r²SCAN gives the (112) surface of Ba5Bi2O2 (P4/mmm) an ionization potential of 3.00 eV.

r²SCAN gives AlBeLa3S7 (10-10) (P6_3, no. 173) an ionization potential of 5.97 eV.